Calculated properties

We ran HSE on TeS2 (P-3m1) and found that its computed electronic band gap is 0.68 eV.
When hexagonal Co2Ge (P63/mmc) is calculated with r²SCAN, the total magnetic moment per atom is 0.00 Bohr magnetons per atom.
We ran r²SCAN on Ni<sub>5</sub>Si<sub>3</sub> (P6<sub>3</sub>/mcm, no. 193) and found that its volume is 11.1 A^3/atom.
We ran r²SCAN on a Ba<sub>2</sub>FeMnO<sub>12</sub>Sr<sub>2</sub>TaW(111) slab (P-4, no. 81) and found that its surface energy γ is 1.14 J m-2.
We ran GGA-PBEsol on Sc4MgMn (F-43m) and found that its formation energy per atom is 0.06 eV per atom.
When an As<sub>2</sub>CoTa(11-23) slab (P6<sub>3</sub>/mmc, no. 194) (spin-unpolarized) is calculated with r²SCAN, the surface energy γ is 1.66 J m-2.
We ran r²SCAN on Ta15CrC16 (Im-3m) and found that its K<sub>0</sub> is 332 GPa.
When a BiFeMnO<sub>6</sub>Sr(02-21) slab (R3, no. 146) is calculated with r2SCAN+U (remark: may be polar), the surface energy γ is 1.21 J m-2.